Simulation summary

We ran r²SCAN on the (021) surface of SrGe2O5 [Pbam] and found that its surface energy is 1.0 J/m².

When In3O4 (indium oxide) [Fd-3m] is calculated with HSE, the energy of formation is -1.4 eV per atom.

We ran r²SCAN, with independent particles on BaRhBi [C2/m] and found that its film's extinction coefficient k at 193 nm is 1.84, its film's refractive index n at 193 nm is 1.52 and its thickness for an optical density of 3 at 193 nm is 59 nm.

When LiScSiO4 [Pnma] is calculated with r²SCAN, the lattice thermal conductivity in its best direction at 300 K by the Boltzmann equation in r2SCAN is 5.48 W/(m K).

We ran r²SCAN on Al8SbP7 [F-43m] and found that its shear modulus is 48 GPa and its Young's modulus is 122 GPa.

When V2As24O41(110) surface [P222] is calculated with r²SCAN (remark: perhaps lowered by a distortion), the surface energy is 0.0 J/m².

When ZrCu4Si2 (zirconium copper silicide) [P42/mnm] is calculated with r²SCAN, the phonon-limited resistivity at 300 K along the best direction in r2SCAN is 20.50 μΩ cm, the ratio of the highest to the lowest resistivity by direction in r2SCAN is 1.06, the phonon-limited resistivity at 77 K by Ziman's formula in r2SCAN is 2.79 μΩ cm, the rise of the phonon-limited resistivity with temperature at 300 K in r2SCAN is 0.381 % per K, the Drude lifetime of the electrons at 300 K in r2SCAN is 14.3 fs and the plasma energy in r2SCAN is 4.02 eV.

When SnGa4Sb2Te [I-42m] is calculated with G0W0 with spin-orbit coupling, the calculated band gap is 0.4 eV.